DFT results

Within r2SCAN with spin–orbit coupling, Bi2SnS4 (space group Pnma, #62) is found to have a valence spin splitting of 0.00 meV, a valence spin splitting coefficient α of 0.00 eV Å, a conduction spin splitting of 0.00 meV and a conduction spin splitting coefficient α of 0.00 eV Å. Within r2SCAN shifted to the HSE06 gap, BaHAsO4·H2O (space group Pbca, #61) is found to have a refractive index at 589 nm (along a) of 1.65, a refractive index at 589 nm (along b) of 1.66 and a refractive index at 589 nm (along c) of 1.66. In experiments on BaHAsO4(H2O) (phase not stated), the refractive index is 1.635 (single value) and the refractive index is 1.635 (at 589 nm, single value listed). Within r2SCAN, Hf2Pt9Au (space group P4/mmm, #123) is found to have a field gradient Vzz (Hf) of -1.62 ×10²¹ V/m², a field gradient's asymmetry (Hf) of 0.00, a quadrupole coupling size (Hf) of 132 MHz and a highest NQR line (Hf) of 28.3 MHz. Ca4Sn2N (space group I4_1/amd, #141) was studied in r2SCAN, where its absorption of a small sphere in water (400 to 700 nm) equals 15 μm²/μm³ and its absorption of a small sphere in water (700 to 1350 nm) equals 6.7 μm²/μm³. Within r2SCAN, Pd7InSb2As2 (space group I4/mmm, #139) is found to have an interband ε2 (0.5 eV) of 48, an interband ε2 (0.75 eV) of 40, an interband ε2 (1 eV) of 45, an interband ε2 (1.25 eV) of 51, an interband ε2 (1.5 eV) of 43 and an interband ε2 (2 eV) of 20. Na3NiH5 (space group Cmcm, #63) was studied in r2SCAN, where its hole mass (along b) equals 1.8 m_e, its hole mass (along c) equals 2.6 m_e and its hole mass (along a) equals 2.9 m_e. Within r2SCAN+rVV10, Pt3RhTe8 (space group R-3m, #166) is found to have a reflectance (450 nm) of 47 %, a reflectance (550 nm) of 50 %, a reflectance (633 nm) of 48 % and a reflectance (650 nm) of 47 %. Mn(BF4)F (space group C2/c, #15) was studied in r2SCAN+U, where its mean Bader charge (Mn) equals 1.69 e, its mean Bader charge (B) equals 2.52 e and its mean Bader charge (F) equals -0.84 e. Within r2SCAN, MgPd4Ag (space group Cmmm, #65) is found to have a mean Bader basin volume (Mg) of 5.5 Å³, a mean Bader basin volume (Pd) of 17.4 Å³ and a mean Bader basin volume (Ag) of 17.6 Å³. Within r2SCAN, CaMgPt (space group Pnma, #62) is found to have a bulk modulus of 68 GPa. RbCuCrTe2S (space group P21/m) was studied in r2SCAN+rVV10, where its energy of formation equals -0.72 eV/atom. Within r2SCAN, Y5Ga6 (space group Cmmm, #65) is found to have a magnetisation of 0.055 T and a spin polarisation at Fermi level of 35 %. EuY2F8 (space group Cm, #8) was studied in r2SCAN, where its mean electron mass equals 0.95 m_e. Na3PdIn3O8 (space group R-3m, #166) was studied in r2SCAN, where its energy above hull equals 0.0 meV/atom, its cohesive energy equals 4.11 eV/atom and its density equals 5.59 g/cm³. Within r2SCAN+U, Mn(PO4)(OH) (space group P-1, #2) is found to have a nearest neighbours (H–O) of 0.98 Å, a nearest neighbours (P–O) of 1.53 Å and a nearest neighbours (Mn–O) of 1.87 Å. Within r2SCAN, La4Ir2In5 (space group P2/m) is found to have a plasma frequency of 3.48 eV, a rms Fermi velocity of 4.75 ×10⁵ m/s, a resistivity times mean free path of 20.7 ×10⁻¹⁶ Ω m², a lowest plasma frequency of 2.95 eV, a highest plasma frequency of 4.22 eV and a resistivity times mean free path along best axis of 14.7 ×10⁻¹⁶ Ω m².